When NaHTe (P4/nmm) is calculated with LC-ωPBE, the calculated minimum direct energy gap is 7.945 eV and the median photon energy hν for optical transitions is 11.70 eV.